[B2GP-PLYP-D3(BJ)//ωB97X-D3(BJ)] the gas-phase dissociation AlBr3(NCMe) → AlBr3 + MeCN, NCMe: acetonitrile (remark: not checked against measurements): 0 K bond dissociation energy = 1.22 eV
[r²SCAN-D4//ωB97X-D3(BJ)] the gas-phase dissociation RuOCl3 → RuCl3 + O (remark: not checked against measurements): 0 K bond dissociation energy = 4.51 eV
[B2GP-PLYP-D3(BJ)//ωB97X-D3(BJ)] the gas-phase dissociation RhMeF → RhF + CH3 (remark: not checked against measurements): 0 K bond dissociation energy = 2.19 eV
[ωB97M-V//ωB97X-D3(BJ)] gas-phase dissociation Ru(allyl)I(CO)3 → Ru(allyl)I(CO)2 + CO (remark: not checked against measurements): 0 K bond dissociation energy = 1.35 eV